Computed values

| Crystal | Symmetry | Case | Theory | Result |
|---|---|---|---|---|
| CdBH5 | C2/c | - | DFT-LDA | CBM effective mass 0.55 m_0 |
| TiAg6Al5 | Cmmm | - | optPBE-vdW | calculated Eg 0.00 eV |
| Ta2WFe | P4/mmm | spins alternating (100) planes | r2SCAN meta-GGA | average DOS within approximately ±0.4 eV of the Fermi level 0.740 states/eV per atom; maximum spin magnetic moment on a single atom 1.345 μ_B |
| Au2HgSiS3Se | Cm | - | DFT-LDA | calculated direct band gap 0.236 eV |